r2SCAN ΔSCF on r2SCAN+rVV10 geometries gives a C atom (in a molecule with no bond to the surface; bonded to H and 2 C; one of 5 alike) of intact adsorbed PhSH on amorphous SiO2 surface with OH at an areal density of 4.1 nm⁻² (coverage 0.69 per nm²) (remark: not checked against measurements; one small patch, and a learned potential made the glass; the surface is metastable, as it has a lower form) a core-level C 1s binding-energy shift (relative to C bonded to H and 2 C in gaseous PhSH, a mean over 5 such atoms) of -0.64 eV, an initial-state part of the C 1s shift (relative to C bonded to H and 2 C in gaseous PhSH, a mean over 5 such atoms) of 0.12 eV and a final-state (screening) part of the C 1s shift (relative to C bonded to H and 2 C in gaseous PhSH, a mean over 5 such atoms) of -0.76 eV.
PBEsol ΔSCF on r2SCAN+rVV10 geometries predicts that a C atom (bonded to 3 H and C; 5.3 Å above the adsorbate-free surface's top heavy atom; one of 3 alike) of intact adsorbed Zr(NEtMe)4 on amorphous Al2O3 surface with OH at an areal density of 7.2 nm⁻² (coverage 0.45 per nm²) (remark: not checked against measurements; one small patch, and a learned potential made the glass; the surface is metastable, as it has a lower form; at best metastable, as a reacted form is lower; a bond of the surface opens) has a core-level C 1s binding-energy shift (relative to C bonded to 3 H and C in gaseous Zr(NEtMe)4) of 0.12 eV.
PBEsol ΔSCF on r2SCAN+rVV10 geometries gives a C atom (bonded to 2 H and 2 C; one of 2 alike) of intact adsorbed butanal on hydroxylated monoclinic HfO2(-111), with 2.3 terminal OH and 2.3 bridging OH per nm² (coverage 0.76 per nm²) (remark: not checked against measurements; a bond of the surface opens) a core-level C 1s binding-energy shift (relative to C bonded to 2 H and 2 C in gaseous butanal, a mean over 2 such atoms) of -1.33 eV.